Relaxed structures from a DFT study of the reaction NiCl2* → NiCl* + Cl* on Ni/Si-terminated NiSi(111) precovered with 2.6 H per nm²

They can include metastable forms and reference structures, such as a clean host or a free molecule. Learned potentials proposed many of the starting structures, and made any amorphous part.

A slab (H3Ni42Si48), relaxed in rev-vdW-DF2 with the first 51 atoms held:
93
Lattice="12.2077 0 0 -3.6401 9.4845 0 0 0 22.5" pbc="T T F"
Si 10.925 0.632 6
Si 5.643 3.794 6
Si 0.36 6.955 6
Ni 10.224 2.833 6.214
Ni 4.942 5.995 6.214
Ni -0.341 9.156 6.214
Si 5.426 0.475 6.349
Si 0.144 3.637 6.349
Si 7.069 6.798 6.349
Si 1.746 1.488 6.425
Si 8.671 4.65 6.425
Si 3.389 7.811 6.425
Ni 3.874 2.291 6.56
Ni -1.409 5.453 6.56
Ni 5.516 8.614 6.56
Si 8.455 1.331 6.774
Si 3.172 4.492 6.774
Si -2.11 7.654 6.774
Ni 6.365 2.25 7.511
Ni 1.083 5.412 7.511
Ni 8.008 8.573 7.511
Ni -0.119 1.743 7.78
Ni 6.806 4.905 7.78
Ni 1.523 8.066 7.78
Si 9.998 2.662 8.517
Si 4.716 5.824 8.517
Si -0.567 8.985 8.517
Ni 2.372 1.702 8.731
Ni 9.297 4.863 8.731
Ni 4.015 8.025 8.731
Si 6.102 0.357 8.942
Si 4.499 2.505 8.866
Si 0.82 3.518 8.942
Si -0.783 5.667 8.866
Si 7.745 6.68 8.942
Si 6.142 8.828 8.866
Ni 8.229 1.16 9.077
Ni 2.947 4.321 9.077
Ni -2.336 7.483 9.077
Si 0.603 0.2 9.291
Si 7.528 3.361 9.291
Si 2.246 6.522 9.291
Ni 10.721 1.119 10.028
Ni 5.438 4.28 10.028
Ni 0.156 7.441 10.028
Ni 4.236 0.612 10.297
Ni -1.046 3.773 10.297
Ni 5.879 6.934 10.297
Si 2.147 1.531 11.033
Si 9.072 4.692 11.033
Si 3.789 7.854 11.033
Ni 6.715 0.572 11.245
Ni 1.433 3.717 11.24
Ni 8.349 6.895 11.248
Si 8.861 1.353 11.414
Si 3.576 4.514 11.425
Si -1.713 7.669 11.437
Si 5.165 2.385 11.461
Si -0.121 5.534 11.468
Si 6.811 8.704 11.476
Ni -3.256 9.479 11.547
Ni 7.303 3.172 11.577
Ni 2.034 6.335 11.579
Si 1.344 8.547 11.745
Si -0.334 2.215 11.802
Si 6.621 5.385 11.76
Ni 9.757 3.148 12.554
Ni 4.507 6.3 12.577
Ni -0.829 9.42 12.67
Ni 3.279 2.607 12.832
Ni 4.924 8.948 12.836
Ni -2.006 5.803 12.863
Si 6.525 0.278 13.646
Si 1.264 3.416 13.637
Ni 5.72 2.501 13.677
Ni 0.492 5.664 13.67
Si 8.166 6.617 13.659
Ni 7.396 8.873 13.688
Si 0.9 0.308 13.842
Si 7.847 3.185 13.936
Ni 6.441 5 13.922
Ni 1.201 8.141 13.895
Si 9.469 1.222 14.02
Ni -0.588 1.962 14.015
Si 4.242 4.366 13.997
Si 2.62 6.348 13.957
Si -0.984 7.472 14.113
Si -1.097 4.157 14.217
Si 4.15 0.927 14.282
Si 5.803 7.282 14.268
H -1.556 7.708 15.486
H 3.775 0.947 15.74
H 5.406 7.286 15.72
